DFT results

Task: estimate the vdW-DF-C09 result for Ir substituting for Zr in ZrO2 (P42/nmc) (1 in 16).
Answer: net spin magnetisation per cell 1 Bohr magnetons and highest spin magnetic moment among all atomic sites 0.643 Bohr magnetons

Q: What does DFT (PBEsol) give for neutral Rh_{Al} (next to 10 Al and 1 Ru) in RuRhAl12 (Amm2) (relative to the pure elements, supercell of 28 atoms)?
A: The formation energy E_f is -2.1 eV.

Q: What does rVV10 give for NbMo3S4Se4 (P-6m2)?
A: The D(E) averaged from about 0.4 eV below to about 0.4 eV above EF is 0.241 states/eV per atom.

Q: What does hybrid DFT (HSE06) give for Sr2Ag2ZrS5 (C2/m)?
A: The calculated minimum direct energy gap is 1.503 eV.

Task: estimate the hybrid DFT (HSE06) result for InAlGaN3 (Pmn21).
Answer: average distance between Al and its 4 nearest neighbours 1.901 Å

Q: What does DFT (PBEsol) give for the (010) surface of SrLaAgSe3 (P21/m) (8.5 Å film)?
A: The average nearest-neighbour interatomic distance is 2.760 Å, the extent of the slab's atomic coordinates along the surface normal is 7.295 Å and the separation of the closest pair of atoms is 2.572 Å.

Q: What does hybrid DFT (HSE06) give for BaPt2Al2 (I4/mmm)?
A: The D(E) averaged from about 0.2 eV below to about 0.2 eV above EF is 0.371 states/eV per atom.

Task: estimate the DFT-LDA result for TiTe4 (P4/mcc).
Answer: D(E) averaged from about 0.4 eV below to about 0.4 eV above EF 0.318 states/eV per atom

Q: What does DFT-LDA give for a film, in (010) orientation, of In5P4Sb (approx. thickness: 11 Å, orientation: {110} (parent cubic basis), substitution: As for outermost P)?
A: The conduction band minimum below the vacuum level is 4.4 eV.

Q: What does BEEF-vdW give for the SrPt2ZnGe (100) surface (I-4m2) (10.8 Å thin film)?
A: The calculated Eg is 0.0 eV.

Task: estimate the hybrid DFT (HSE06) result for Sc_{Al} (site 2 of 2) in D022 NbAl3 (I4/mmm) (site fraction 1/27) (remark: doubtful: it includes the strain energy of another functional's geometry).
Answer: substitution energy E_sub 1.2 eV

Task: estimate the PBEsol+D3(BJ) result for the YbAu2Si2 (100) surface (I4/mmm) (10.6 Å thin film).
Answer: WF 4.4 eV

Task: estimate the r²SCAN+D3(BJ) result for Al2AsSb (Pmc21).
Answer: electron band mass 0.20 m₀

Q: What does r²SCAN0 give for As_{S} (5-fold site) in LaYS3 (P21/m) (site fraction 1/24)?
A: The calculated maximum gap around the Fermi energy is 2.247 eV, the calculated energy separation between the highest filled and lowest empty states is 2.247 eV, the net spin magnetisation per cell is 1 Bohr magnetons and the highest spin magnetic moment among all atomic sites is 0.509 Bohr magnetons.

Q: What does DFT (r2SCAN) give for a neutral Sc-on-Hf antisite in MgSc2Hf (R-3m) (36-atom cell)?
A: The average outward breathing displacement of the defect's nearest neighbours is 0.045 Å and the maximum change in position of a host atom is 0.069 Å.

Q: What does DFT (PBEsol) give for Sc5Sb4Bi (Immm)?
A: The bulk modulus B0 is 71 GPa.